Simulation summary

| crystal | case | theory | remark | mean ICOHP of the intact back bonds to Si before the modification (surface N bonded to 1 H of the added atoms) [eV] | mean ICOHP of the intact back bonds to Si after the modification (surface N bonded to 1 H of the added atoms) [eV] |
|---|---|---|---|---|---|
| (10-10)-oriented β-Si$_3$N$_4$ with HBr adsorbed on its bare surface to an areal density of 0.8 nm⁻² | 1.32 nm² supercell | r2SCAN+rVV10 | a rebuilt layer, which a real surface needn't reach; from a provisional projection | -10.63 | -8.66 |